orthorhombic BaO4Sr (space group Cmmm, no. 65); optB86b-vdW (remark: doubtful: it includes the strain energy of another functional's geometry); BaO2–SrO2 mixing energy (I4/mmm endmembers as reference) 27.57 meV per atom
orthorhombic BaO8Sr3 (space group Immm, no. 71); r2SCAN meta-GGA (remark: doubtful: the cell and its end members may not have kept one structure); BaO2–SrO2 mixing energy (I4/mmm endmembers as reference) 17.55 meV per atom